Calculated properties

LC-ωPBE-D3(BJ)/SMD//B3LYP-D4 predicts that F⁻ attack on Si(OH)3-C(SiH3)3 (a cluster representing SiC or SiCO) with Si–C cleavage in water (associative pathway, 3 additional explicit waters, etchant concentration 1 mol/L) (remark: this method missed its lab check; the change with temperature is unreliable) has a log10 of the Eyring rate per bond in s⁻¹ (80 °C, 1 mol/L of etchant) of -3.2.